Simulation summary

IrRh3In4 [Im-3m] by PBEsol => electronic density of states near the Fermi level (within about 0.4 eV) 0.479 states/eV per atom, highest zone-center phonon frequency of the computed cell 209.2 1/cm, formation energy referenced to the Pm-3m phases of RhIn and IrIn -6.304 meV per atom
monoclinic CoInO4 [P21/c, no. 14] by PBEsol => electronic density of states near the Fermi level (within about 0.4 eV) 0.506 states/eV per atom, spin polarization P close to the Fermi level -60.08 %, highest zone-center phonon frequency of the computed cell 683.3 1/cm, max. atomic spin moment ms 0.994 μ_B
orthorhombic HgPbTeSe [Pmm2, no. 25] by SCAN => electronic density of states near the Fermi level (within about 0.4 eV) 0.160 states/eV per atom
tetragonal Ir5Ni [P4/mmm, no. 123] by PBEsol+SOC => electronic density of states near the Fermi level (within about 0.4 eV) 1.122 states/eV per atom
orthorhombic IrCo [Fddd, no. 70] by HSE06 => electronic density of states near the Fermi level (within about 0.4 eV) 0.504 states/eV per atom, spin polarization P close to the Fermi level 22.30 %, max. atomic spin moment ms 2.228 μ_B
monoclinic Ag2Ge4Sb5As [Cm, no. 8] by r2SCAN+SOC => electronic density of states near the Fermi level (within about 0.4 eV) 0.178 states/eV per atom
orthorhombic SrNi2Ge2 [Fmmm, no. 69] by PBEsol => electronic density of states near the Fermi level (within about 0.4 eV) 0.646 states/eV per atom, highest zone-center phonon frequency of the computed cell 254.5 1/cm
orthorhombic LaYBi [Fmmm, no. 69] by HSE06 => electronic density of states near the Fermi level (within about 0.4 eV) 0.751 states/eV per atom
orthorhombic HfScRh2Cu2Si4 [C222, no. 21] by LDA => electronic density of states near the Fermi level (within about 0.4 eV) 0.538 states/eV per atom
rhombohedral PrNiO3 [R-3c, no. 167] by optB88-vdW+U+SOC => electronic density of states near the Fermi level (within about 0.4 eV) 0.321 states/eV per atom, max. atomic spin moment ms 1.859 μ_B, maximum on-site orbital magnetic moment (absolute value) 0.373 μ_B
tetragonal Mg5CdPt4Au2 [I4/mmm, no. 139] by r2SCAN+rVV10 => electronic density of states near the Fermi level (within about 0.4 eV) 0.238 states/eV per atom
orthorhombic BaSrMg4In2Ga2 [Amm2, no. 38] by HISS => electronic density of states near the Fermi level (within about 0.4 eV) 0.433 states/eV per atom, highest zone-center phonon frequency of the computed cell 230.5 1/cm